DFT results

crystal & space group & theory & result \\
\hline
Y3Mn2Ru4 & P-1 & DFT-r2SCAN & net magnetic moment 0.2 μB/atom \\
Na₃Mg₂SbSe₆ & C2/m & DFT-r2SCAN & nearest neighbours (Sb–Se) 2.67 Å; nearest neighbours (Mg–Se) 2.75 Å; nearest neighbours (Na–Se) 2.96 Å \\
VCuSb & P4/nmm & DFT-r2SCAN & states at the Fermi level 0.59 per eV per atom \\
BaSn₂As₂ & R3̄m & r2SCAN+rVV10 & states at the Fermi level 0.009 per eV per atom \\
NbNi₉Ga₂ & P4/mmm & DFT-r2SCAN & colour CIELAB (L*) 83; colour CIELAB (a*) 1; colour CIELAB (b*) 3; colour CIELAB (C*) 3 \\
Ba₂MgPt₂ & Immm & DFT-r2SCAN & formation energy -0.7 eV/atom \\
Sc₃ZrS₄ & P2/c & DFT-r2SCAN & colour CIELAB (L*) 88; colour CIELAB (a*) -2; colour CIELAB (b*) 16; colour CIELAB (C*) 16 \\
Zn₃Fe₉(PO₄)₈ & P1̄ & DFT-HSE06 & sizes of the largest moments within atomic spheres (Fe) 3.49 μB \\